{"compound": "F-43m TiPtGe(100) on I41/amd Mg2NF(001)", "method": "r2SCAN+rVV10 with HSE06 band edges", "valence band offset ΔE_v (positive if lower in Mg2NF) [eV]": 2.41, "conduction band offset ΔE_c (positive if lower in Mg2NF) [eV]": 0.241}